Simulation summary

According to r2SCAN, Ti5B2Te (I4/mcm) has a universal anisotropy index A^U of 0.10.

At the r2SCAN+rVV10 level, Ba2ZnGa (R3m) shows a magnetic moment per atom of 0.00 μB/atom.

According to r2SCAN, tetragonal Ti2Au2In (P4/mbm) has an energy of the most stable non-altermagnetic spin configuration with respect to the most stable altermagnetic one of 4.2 meV per magnetic atom.

At the HSE06 level, rhombohedral NaBa3PdO6 (R-3c) shows a maximum magnitude of the atomic-sphere moment μ(Pd) of 0.37 μ_B and a maximum magnitude of the atomic-sphere moment μ(O) of 0.13 μ_B.

At the r2SCAN + spin-orbit coupling level, orthorhombic Ni3RhIr2 (Fddd) shows a magnetic anisotropy constant K of 0.11 MJ/m³, an anisotropy energy E_ani of 0.024 meV per magnetic atom and a net spin magnetization of 0.15 T.

Experiment gives CuI (F-43m) a band gap of 3.1 eV (approximate value). At the G0W0@r2SCAN level, zinc-blende copper(I) iodide (lattice parameters and atomic positions from r2SCAN+rVV10) shows a calculated smallest direct gap of 2.97 eV.

At the r2SCAN level, orthorhombic SrCa2Ge (Cmcm) shows a plasma energy of 0.96 eV, an rms electron group velocity at E_F of 2.52 ×10⁵ m/s, a ρ_0λ product of 148 ×10⁻¹⁶ Ω m², a minimum unscreened plasma frequency of 0.72 eV, an ω_p,max of 1.09 eV and a ρ_0λ along the best axis of 111 ×10⁻¹⁶ Ω m².

According to r2SCAN+rVV10 with HSE06 band edges, the hexagonal Pd2Ge(10-10)/cubic RuSi(100) interface (remark: this method failed a lab check: a barrier's change between two metals on one substrate) has an n-type barrier height of 0.41 eV and a p-type barrier height of 0.23 eV.

At the HSE06 + spin-orbit coupling level, anti-K2NiF4-type Sr4Sb2O shows an undoped electrical conductivity over relaxation time at 600 K of 7.1e-06 ×10¹⁸ per Ω m s.

At the r2SCAN+rVV10 level, triclinic KOs2O8 (P-1) shows an electric field gradient V_zz at Os of -8.70 ×10²¹ V/m² and an Os quadrupolar asymmetry parameter η_Q of 0.36.

At the r2SCAN with HSE06's shift level, amorphous Ge10Te90 (at.%) (remark: a learned potential made the glass) shows a refractive index at a wavelength of 1550 nm of 4.758.

At the r2SCAN level, YRhPt2Ge2 (P-3m1) shows an electric field gradient V_zz at Pt of 4.85 ×10²¹ V/m² and a Pt quadrupolar asymmetry parameter η_Q of 0.00.